Computed values

argon–krypton neutral-atom pair in isolation, ΔE = E_pair − ΣE_atom, lowest electronic state identified by scalar-relativistic ωB97M-V (remark: the same calculation in r2SCAN missed its lab check on noble gases' repulsion below 80 eV) => E_int at R = 1.8 Å 11.55 eV, E_int at R = 2 Å 6.256 eV, E_int at R = 2.2 Å 3.295 eV, E_int at R = 2.4 Å 1.683 eV, E_int at R = 2.6 Å 0.829 eV, E_int at R = 2.8 Å 0.388 eV
single Ru adatom on I-covered Cu(111) (θ_I = 0.25 ML) by RPBE (remark: the same calculation in r2SCAN+rVV10 missed its lab check on metal adatoms; the adatom is metastable, as it's lower once it enters or rearranges the surface; functionals disagree on its spin; the added element's arrangement is assumed) => adsorption energy referenced to the isolated gas-phase atom (negative if bound) -3.521 eV
AlH(CH3)2/θ-CuAl2(001) (Al-terminated) by optB88-vdW//rev-vdW-DF2 (remark: the same calculation in rev-vdW-DF2 missed its lab check on binding energies) => free energy of adsorption with harmonic vibrational contributions at 200 °C and 10 Pa -0.27 eV, free energy of adsorption with harmonic vibrational contributions at 300 °C and 10 Pa -0.01 eV, free energy of adsorption with harmonic vibrational contributions at 400 °C and 10 Pa 0.24 eV
methylated a-SiO2 (SiOCH model) with 2.8 Si-CH3 and 1.4 OH per nm², reaction [C2H3O2]* + Ta(NMe2)5 → NMe2* + [C2H3O2]Ta(NMe2)4 (Ta(NMe2)5 = pentakis(dimethylamido)tantalum) at a full inhibitor layer of acetic acid (bound by AcOH + OH* → C2H3O2* + H2O; 0.7 per nm²), 1.45 nm² periodic slab model by r²SCAN+rVV10 (remark: one patch of a glass that a learned potential made; the slab may have a lower form) => Bader charge of the reacting Si atom at the transition state 3.28 e, Bader charge of the reacting O atom at the transition state -1.31 e, Bader charge of the reacting Ta atom at the transition state 2.66 e, Bader charge of the reacting N atom at the transition state -1.42 e
bare β-Si3N4(0001), band of the C-C stretch of CH3 bonded to C (mixed with the rock of CH3 bonded to C; N-C stretch of CH3 bonded to N; the higher in wavenumber of 2 such; one mode per cell) at the reacting site after the step Hf(NEtMe)4 → Hf(NEtMe)3* + NEtMe*, 1.5 nm² cell by r²SCAN+rVV10 (remark: the product may have lower forms) => mean length of the bonds involved in the stretch 1.518 Å, bond-parallel Cartesian force constant k∥ between the two bonded atoms 18.5 eV/Å², relative weight of the specified vibration in the band 26 %
one added water molecule (whole or as two hydroxyls) in amorphous In-Zn oxide (In:Zn = 5:1), at a site beside a void where it rests at charge 0 as two hydroxyls, with O bonded to Zn at 2.00 Å, In at 2.27 Å, In at 2.28 Å, and O bonded to Zn at 2.10 Å, In at 2.20 Å, In at 2.22 Å, Fermi level at the conduction band minimum, against water vapour by HSE06 (relaxed in HSE06) (remark: a learned potential made the glass; not checked against measurements, and a related check on crystals missed; without dispersion; one site in one model) => formation energy of the defect in the 0 charge state -1.37 eV
substitutional Sn on one Si site 4.4 Å below the Si-terminated (112) surface of tetragonal MoSi2 by rev-vdW-DF2 => height h of Sn above the top atoms of the bare surface -4.27 Å, distance of Sn from the ideal lattice position 0.09 Å, shortest d(Sn–Mo) 2.67 Å, shortest d(Sn–Si) 2.69 Å, AIM atomic charge q_Sn 0.21 e, largest host-lattice atomic displacement u_max 0.22 Å
the reaction Hf(CH3NCH2)* → Hf* + CH3NCH2* on Hf/N-terminated HfN(100) by harmonic transition-state theory on r²SCAN+rVV10//rev-vdW-DF2 (remark: the same calculation in rev-vdW-DF2 missed its lab check on barriers; the program warned about an electronic state) => log10(kf/s⁻¹) at 200 °C -3.1, log10(kf/s⁻¹) at 300 °C -0.3, log10(kf/s⁻¹) at 400 °C 1.7, log10 of the reverse rate coefficient in s⁻¹ per surface site at 300 °C, for unit coverages of the reacting species 8.1
Pt(111) with 0.9×10¹⁴ O/cm² on its terrace, etch step *Pt + *O → PtO(g) (the Pt is an adatom, and takes O from the terrace), in-plane supercell area: 1.07 nm2 by RPBE//r²SCAN+rVV10 (remark: not checked against measurements; its electronic state is in doubt) => reaction energy to the adsorbed product in its most stable configuration found -0.73 eV
bare W(110) slab, reaction [C5H14NSi]* + AlEt3 → Et* + [C5H14NSi]AlEt2* (AlEt3 = triethylaluminium) at a full inhibitor layer of (dimethylamino)trimethylsilane (bound by SiMe3(NMe2) → SiC5H14N* + ½ H2; 2.0 per nm²), A = 1.48 nm², P = 10 Pa by transition-state theory on optB88-vdW//r²SCAN+rVV10 (remark: not checked against measurements; with estimated vibrations) => log k (base 10, k in s⁻¹) for the surface reaction from the adsorbed state at 250 °C -7.3
Si3Ge (P-4m2) with P on 0.694% of the Si sites (2.5×10²⁰ cm⁻³), ordered alloy, periodic array of neutral dopants, site beside 4 Si, at the undoped r2SCAN lattice, site symmetry -42m, no spin-orbit coupling by LAK on r²SCAN geometries (remark: not checked against measurements; another form is close in energy, and other methods may prefer it) => energy shift of the top of the valence band on doping, with the cores of the host atoms lined up -0.014 eV, retained spectral weight at the valence band maximum (VBM) 98 %, VBM weight on P 0.3 %, conduction-band shift ΔEc relative to the undoped crystal, aligned at the host cores -0.016 eV, unfolded weight at the conduction band edge Ec 100 %, percentage contribution of phosphorus to the conduction band minimum (CBM) 0.5 %
a-InGaZnO4 (cooling rate 3 K/ps), Ga atom (bonded to 5 O; 3.07 Å from the defect) at interstitial H (charge +1; as a hydroxyl; nearest metals Zn at 2.4 Å, In at 2.7 Å, Zn at 2.9 Å, Ga at 3.0 Å and Zn at 3.0 Å) by LAK on r²SCAN geometries (remark: such values missed their lab check; a learned potential made the glass; includes a lasting rearrangement of the glass) => ⁷¹Ga NMR quadrupolar coupling parameter C_Q -6.0 MHz
1L PtS2 on 1L HfS2 in parallel orientation with AbC BcA registry, stacking sequence read from the bottom up, capital letters denote anions, lattice-matched by strain by HSE06 on r²SCAN+rVV10 geometries (remark: not checked against measurements) => VBM relative to the vacuum level above (at 0.27 of the way from Γ to K) -6.885 eV, VBM weight on layer 1 from the bottom 24 %, VBM weight on layer 2 from the bottom 76 %, CBM energy at the M point referenced to the top-surface vacuum level -5.036 eV, share of the CBM partial charge density in layer 1 from the bottom 100 %, share of the CBM partial charge density in layer 2 from the bottom 0.00 %
Ti2AlC (P63/mmc), interstitial Si by PBEsol on r²SCAN geometries (remark: not checked against measurements) => Si defect formation energy (reference: elemental bulk Si) 0.00 eV
Td-IrNbTe4, relaxed using the r2SCAN functional, a the shortest axis and c the longest by LAK + Boltzmann transport with a constant mean free path (remark: the same calculation in r2SCAN missed its lab check; without dispersion, so weakly bound layers or chains may lie too far apart; its Fermi surface is small, so slight doping could change this greatly; so anisotropic that a polycrystal's value can lie far from the mean) => nH(295 K) from the magnitude of the mean Hall coefficient 0.0909 ×10²² cm⁻³, Hall mobility per nm of mean free path at 295 K 3.40 cm² V⁻¹ s⁻¹
initially bare Mo(110), after adsorbing 4.8 Br per nm², reaction HBr(g) → Br(surface) + 1/2 H2(g), 0.84 nm² cell by RPBE//r²SCAN+rVV10 (remark: r2SCAN+rVV10 missed its lab check) => mean differential reaction energy over the range from zero to this coverage -1.84 eV
single iridium atom on the ruthenium (0001) surface covered by a full monolayer of hydrogen at fcc hollow sites by RPBE (remark: the same calculation in r2SCAN+rVV10 missed its lab check on metal adatoms; the adatom is metastable, as it's lower once it enters or rearranges the surface) => adsorption energy referenced to the isolated gas-phase atom (negative if bound) -3.997 eV
rearranged configuration of a-Ta2O5 with surface OH after HF adsorption at 6.3 molecules/nm², removal of one surface atom as TaF5(g), in-plane supercell area: 1.27 nm2 by HSE06//r²SCAN+rVV10 (remark: not checked against measurements; a rebuilt layer, which a real surface needn't reach; an upper bound; one patch of a glass that a learned potential made) => removal energy at the easiest site found, with any ligands taken from the surface 5.05 eV
a-InZnO (In:Zn = 1:1), In atom (bonded to 5 O; to 6 O without the defect; 2.49 Å from the defect) at an O vacancy (charge +2; the missing O was bonded to 1 In and 3 Zn; nearest metals Zn at 2.3 Å, Zn at 2.3 Å, Zn at 2.5 Å, In at 2.5 Å and Zn at 3.0 Å) by HSE06 on r²SCAN geometries (remark: such values missed their lab check, which had only other elements; a learned potential made the glass) => ¹¹⁵In C_Q -174 MHz
Ru atom occupying an Ta site in amorphous Ta75Si25, mean of the per-site values by PBEsol on r²SCAN geometries (remark: not checked against measurements; a learned potential made the glass; sites were chosen for an easy hop of the host's atom) => E_bind to an adjacent Ta vacancy (> 0 for attraction) -0.05 eV, Em into a neighbouring V_Ta 1.09 eV, vacancy-mechanism activation energy referenced to Ta self-diffusion, ΔEm − Eb with Eb positive for attraction 0.74 eV
tetragonal P4mm BaTiO3(001) slab between two Rh-terminated RhAl(001) contacts held at the same potential, 17 cation-containing layers, BaO facing the electrodes, RhAl of CsCl type strained into registry with the film, atomically abrupt, monodomain by PBEsol on r²SCAN+rVV10 geometries (remark: the same calculation in r2SCAN+rVV10 missed its lab check; the electrode is strained by up to 5.7%; includes any change in the interface's bonding) => switching-induced shift of the electron injection barrier (P away from minus toward the electrode) -0.09 eV
the aqueous cleavage of the Si-O bond of Si(CH3)2(OH)-OSi(OH)3 (a cluster model of a low-k organosilicate) by acid hydrolysis with H3O⁺, 3 further explicit waters, etchant at 1 mol/L, associative path by LC-ωPBE-D3(BJ)/SMD//B3LYP-D4 (remark: this method missed its lab check; in ωB97M-V/SMD it lies below a neighboring minimum, so is no barrier from that side; probably too high, as the hydronium must stay beside the bond) => Gibbs energy of activation for TS1 measured from the separated reactants (Si-O formation and H transfer, 25 °C) 87.6 kJ mol⁻¹
the gas-phase reaction AlH(CH3)Cl → AlHCl + CH3 by RPBE//PBE0-D3(BJ) (remark: not checked against measurements) => ΔrH(298 K) 307.8 kJ mol⁻¹
vacuum-separated ZrO2 (110) slab containing 4 cation planes and constructed from the tetragonal structure (space group P42/nmc), 2 adsorbed H2O per face per 26 Å² surface unit cell, indices based on a 3.6 × 3.6 × 5.2 Å unit cell by LDA on r²SCAN+rVV10 geometries (remark: not checked against measurements; sensitive to the arrangement of H) => magnitude of the vacuum-level step across the film 0.01 eV
interstitial Cl in amorphous In-Ga-Zn oxide (In:Ga:Zn = 1:4:1), at a site where it rests at charge -1 as a chloride ion, with Cl bonded to Ga at 2.30 Å, In at 2.55 Å, Fermi level at the conduction band minimum, against ½Cl2 by HSE06 (relaxed in HSE06) (remark: a learned potential made the glass; not checked against measurements; one site in one model; includes a lasting rearrangement of the glass) => formation energy of the defect in the -1 charge state -0.76 eV
solid Co(C5Me5)2, molecular crystal, space group Cmce, 2 formula units per primitive cell by PBE0-D4//rev-vdW-DF2 (remark: the same calculation in rev-vdW-DF2 missed its lab check on differences between like compounds; the crystal has an imaginary mode) => static energy of sublimation ΔE_sub, phonons and molecular vibrations excluded 95.7 kJ mol⁻¹, ΔH_subl at T = 298 K 90.7 kJ mol⁻¹, change in D4 dispersion energy on sublimation (static, gas minus crystal) 111.3 kJ mol⁻¹
Ta(HCl)(NH) adsorbed on N-terminated ε-TaN(10-11) by rev-vdW-DF2 (remark: this method missed its lab check; some starts fell apart, so it may be short-lived) => energy of formation from Ta(s), HCl(g), NH3(g) and H2(g) -0.86 eV
[Si(OH)4](aq) + C6H6O(aq) = [Si(C6H5O)(OH)3](aq) + H2O, ligand, in any protonation state: phenolate by LC-ωPBE-D3(BJ)/SMD//B3LYP-D4 with no outer waters (remark: not checked against measurements, and ωB97M-V/SMD's mean absolute error on binding constants is 8.1 log units) => common logarithm of the reaction equilibrium constant at 25 °C -3.5
gaseous [AlMe2(OiPr)]2 by PBE0-D3(BJ) => molecular dipole 0.08 D, energy of the highest occupied molecular orbital -6.90 eV, calculated HOMO/LUMO gap, ΔEH-L 6.58 eV, E_ZPVE 898.6 kJ mol⁻¹, S°_298 652 J/(mol K), strongest IR band position (harmonic) 716 cm-1
monoclinic HfO2, Ti_i defect, charge -1, spin 1/2, about C1 symmetry, nucleus: O with 1 Ti at 2.15 Å and 4 Hf at 2.15 to 2.27 Å, 2.15 Å from the atom with the most spin by r²SCAN on HSE06 geometries (remark: in a test radical the isotropic part was over 25% off the all-electron value) => isotropic ¹⁷O hyperfine constant A_iso -11.3 MHz, oxygen-17 anisotropic hyperfine constant b, defined by A∥ = a + 2b -0.75 MHz
bare Rh(111), C atom (in C2H6Al; bonded to 3 H and Al, and to Rh of the surface) of reacted AlHMe2 (split into C2H6Al (on Rh) and H (on Rh)), coverage 1.01 per nm² by PBEsol ΔSCF on r²SCAN+rVV10 geometries (remark: its lab check passed, but had no case like this; other products may be lower) => C 1s core-level binding energy (CLBE, Fermi-level reference, aligned to one measured peak) 283.51 eV
clean Si(001)-(2×1) apart from the reaction site, reaction GeH2* → GeH* + H* (decomposition of an adsorbed fragment; the group's H moves to a surface Si atom that is two bonds from its site) bridging the two atoms of one dimer (Si and Si), 2.36 nm² simulation cell by HSE06-D3(BJ)//r²SCAN+rVV10 (remark: not checked against measurements; the path was followed in a higher electronic state) => reaction energy (negative = exothermic) -0.27 eV